Calculated properties

Sr₃Ga₄O₉ (Cmm2, No. 35) / HSE06 hybrid DFT / magnetization M: 0.00 μ_B/atom
Y₃Pd₂Au₃ (P6̄2m, No. 189) / Meep, on r2SCAN / wire grid polarizer contrast ratio at 248 nm: 24.6 dB / transmittance of the wire-grid polariser at a wavelength of 248 nm: 44 %